When Cd₃MnTe₄ (Pmm2, No. 25) (under biaxial strain of +3% in the (001) plane) is calculated with B3LYP, the largest spin moment on one atom is 4.443 μB.

We ran DFT (r2SCAN) on In₄Fe₂O₉ (Pbam, No. 55) and found that its largest spin moment on one atom is 4.080 μB.